Simulation summary

transition-state theory on HSE06-D3(BJ)//r²SCAN+rVV10 run on otherwise H-passivated Si(111) surface, reaction SiH2Cl2(g) → SiH2Cl* + Cl* (dissociative adsorption) at two neighbouring top atoms (bare Si and bare Si), lateral cell area of 1.15 nm² (remark: r2SCAN+rVV10 missed its lab check on barriers) finished: log10 of the reaction rate per free site in s⁻¹ from the gas at 1 Torr and 400 °C = 3.9, log10 of the reaction rate per free site in s⁻¹ from the gas at 1 Torr and 600 °C = 3.4, log10 of the reaction rate per free site in s⁻¹ from the gas at 1 Torr and 800 °C = 3.1, log10 of the reaction rate per free site in s⁻¹ from the gas at 1 Torr and 1000 °C = 3.0, log10(k/s⁻¹) from the adsorbed state at 400 °C = 11.1, log10(k/s⁻¹) from the adsorbed state at 600 °C = 11.3